LAK ΔSCF on r2SCAN geometries predicts that a Zn atom (neighbours O at 2.00, 2.02, 2.04 and 2.08 Å; nearest metal Zn at 2.76 Å) in amorphous In-Zn-O with In:Zn = 1:1 (undefected host, quenched structure no. 6) (remark: not checked against measurements; a learned potential made the glass) has a Zn 2p core-level binding energy shift relative to the Zn average in the defect-free film of 0.43 eV.
r2SCAN ΔSCF gives a Zn atom (neighbours O at 1.95, 1.96 and 2.02 Å; H at 1.62 Å; nearest metal Zn at 2.65 Å; 1.62 Å from the defect) at an O vacancy holding one H (charge -1; as H on metal; the missing O was bonded to 3 Zn; nearest metals Zn at 1.7 Å, Zn at 1.7 Å, Zn at 2.8 Å, Zn at 3.1 Å and In at 3.1 Å) in amorphous In-Zn-O with In:Zn = 1:2 (remark: not checked against measurements; a learned potential made the glass; it may ionize in a larger cell; metals trap two of the electrons, and in HSE06 such forms are almost never as stable as charge +1; includes a lasting rearrangement of the glass; without the cell's charged background, about 0.2 eV higher per unit of positive charge) a Zn 2p core-level binding energy shift relative to the Zn average in the defect-free film of 0.21 eV.